DFT results

Calculations on a (010) slab of B27 titanium monosilicide (thickness t = 7.2 Å) with LDA yield a N(E) within ~0.2 eV of EF of 0.672 states/eV per atom. Calculations on a (010) slab of VPtNi (Imm2) (thickness t = 9.1 Å) with PBE yield a N(E) within ~0.2 eV of EF of 1.321 states/eV per atom. Calculations on the (001) surface of Ti2WSi6 (C222) (19.4 Å film) with PBEsol yield a N(E) within ~0.2 eV of EF of 0.516 states/eV per atom. Calculations on a (001) slab of WMo2 (Fmmm) (thickness t = 20.0 Å) with PBE yield a N(E) within ~0.2 eV of EF of 0.712 states/eV per atom. With PBE, we obtain for NiCuAl3 (P3m1) a N(E) within ~0.2 eV of EF of 0.200 states/eV per atom. Calculations on a two-dimensional structure of FeCl2 (ferrous chloride) (R-3m) (3L) with PW91 yield a N(E) within ~0.2 eV of EF of 0.751 states/eV per atom, a spin polarisation near the Fermi level of -100 % and a maximum local spin moment of 3.429 μB. With PBEsol, we obtain for the (110) surface of LaIrP (I41md) (4.4 Å film) a N(E) within ~0.2 eV of EF of 0.576 states/eV per atom. Calculations on a (110) slab of ordered Zr0.5Ti0.5N (P4/mmm) (thickness t = 6.7 Å) with r²SCAN yield a N(E) within ~0.2 eV of EF of 0.422 states/eV per atom. With PBE, we obtain for a (11-20) slab of IrCoSi4 (R-3m) (thickness t = 3.9 Å) a N(E) within ~0.2 eV of EF of 0.474 states/eV per atom. With PBE, we obtain for the (11-20) surface of AuCu3 (R-3m) (4.0 Å film) (remark: doubtful: the k-mesh, or the interpolation on it, may be too coarse) a N(E) within ~0.2 eV of EF of 0.291 states/eV per atom. Calculations on the (110) surface of MgEu (Pm-3m) (11.3 Å film) with PBE (remark: doubtful) yield a N(E) within ~0.2 eV of EF of 1.626 states/eV per atom and a spin polarisation near the Fermi level of 48.38 %. With r2SCAN+D4, we obtain for a two-dimensional structure of vulcanite (copper monotelluride) (Pmmn) (3L) a N(E) within ~0.2 eV of EF of 0.347 states/eV per atom.